Computed values

Task: estimate the PET-OMAD-S (machine-learned potential) result for the (010) surface of HfW2RuO8 (space group Cmm2) (10.3 Å film).
Answer: specific surface energy 1.02 J m-2